Simulation summary

[r2SCAN, from the optical spectrum] Cu2H (P-3m1): Drude plasma frequency = 6.90 eV